* amorphous InGaZnO4 of low density (5.24 g/cm³), In atom (bonded to 4 O; 3.15 Å from the defect) at an O vacancy (charge 0; the missing O was bonded to 2 In, 1 Ga and 1 Zn; nearest metals Ga at 1.6 Å, Zn at 1.7 Å, In at 2.5 Å, In at 3.2 Å and Ga at 3.8 Å): DFT-r2SCAN (remark: such values missed their lab check, which had only other elements; a learned potential made the glass) ¹¹⁵In quadrupole coupling C_Q (eQV_zz/h) -301 MHz, η (EFG) 0.73